{"formula": "rhombohedral Bi₃Se₄ (bismuth selenide)", "sg": "#166", "case": "(0001) slab", "xc": "r2SCAN+rVV10", "electron work function [eV]": 4.68}
{"formula": "YPd5Al2", "sg": "I4/mmm", "case": "(114) surface", "xc": "DFT-r2SCAN", "electron work function [eV]": 4.43}
{"formula": "orthorhombic SSbSc₃", "sg": "#62", "case": "(102) slab", "xc": "r2SCAN+rVV10", "electron work function [eV]": 3.76}
{"formula": "orthorhombic TiTe₅ (titanium telluride)", "sg": "#63", "case": "(010) slab", "xc": "r2SCAN+D4", "electron work function [eV]": 4.48}
{"formula": "cubic Nb₃Al₃C (niobium aluminum carbide)", "sg": "#227", "case": "(100) slab", "xc": "DFT-r2SCAN", "electron work function [eV]": 3.27}
{"formula": "tetragonal intermetallic Nb₄NiGa", "sg": "#124", "case": "(112) slab, ISPIN = 1", "xc": "DFT-r2SCAN", "electron work function [eV]": 4.18}
{"formula": "orthorhombic ScC (scandium carbide)", "sg": "#62", "case": "(010) slab", "xc": "DFT-r2SCAN", "electron work function [eV]": 3.71}
{"formula": "VRh4Pt4", "sg": "I4/mmm", "case": "(411) surface", "xc": "DFT-r2SCAN", "electron work function [eV]": 5.04}
{"formula": "orthorhombic intermetallic RbPdCd₃", "sg": "#74", "case": "(001) slab", "xc": "DFT-r2SCAN", "electron work function [eV]": 2.81}
{"formula": "monoclinic Ti₅N₂ (titanium nitride)", "sg": "#15", "case": "(311̄) slab", "xc": "DFT-r2SCAN", "electron work function [eV]": 3.05}
{"formula": "Sr3Zn4Ge4", "sg": "Immm", "case": "(015) surface", "xc": "r2SCAN+rVV10", "electron work function [eV]": 3.26}
{"formula": "hexagonal intermetallic YGa₃", "sg": "#194", "case": "(202̄1) slab", "xc": "r2SCAN+rVV10", "electron work function [eV]": 4.12}